DFT results

[HSE12] NiAs-type MgSe (P63/mmc), +1.5% biaxial strain in the (0001) plane, other dimensions held: theoretical band gap = 3.57 eV [experiment: unstrained MgSe (zinc blende, F-43m): band gap 4.05 eV (300 K)]
[DFT-HSE06] Ba2SrMg (F-43m): speed of sound (longitudinal, polycrystalline) = 2.563 km s⁻¹, transverse acoustic velocity vT in polycrystalline form = 1.522 km s⁻¹, elastic Debye temperature θD = 137.6 K
[DFT (LDA)] tetragonal ordered Na₂Se₀.₅S₀.₅ (P4/mmm): average volume per atom = 23.1 Å^3/atom
[BEEF-vdW] trigonal ZrSn₂Te₆ (P3̄1m) (remark: doubtful: it relaxed to a cell whose proportions differ from the given one's by over 8%): average volume per atom = 34.2 Å^3/atom
[PET-MAD-S 1.6+D3(BJ) (machine-learned potential)] Sc2CF2 (R-3m), +2.25% biaxial strain in the (0001) plane: E_strain = 11.26 meV/atom, mean in-plane stress (negative in compression) = 6.012 GPa
[MACE-MPA-0 (machine-learned potential)] trigonal Ag₂Al₃ (P3̄m1) (remark: without LO-TO splitting): highest optical phonon frequency at Γ = 264 cm-1
[PET-OMat-S (machine-learned potential)] KRbZrClI3Br2 (P1): elastic Debye temperature θD = 76.47 K
[DFT-r2SCAN] cubic HfPtSi (F4̄3m), at 10 GPa (remark: without LO-TO splitting): highest optical phonon frequency at Γ = 289 cm-1